r2SCAN+rVV10 run on holmium oxybromide (HoOBr) in P4/nmm, No. 129, orbitals: Br Ho O finished: share of Br s at the bottom of a free layer's empty states = 5 %, share of Br p at the bottom of a free layer's empty states = 1 %, share of Ho s at the bottom of a free layer's empty states = 52 %, share of Ho d at the bottom of a free layer's empty states = 37 %, share of O s at the bottom of a free layer's empty states = 0.00 %, share of O p at the bottom of a free layer's empty states = 2 %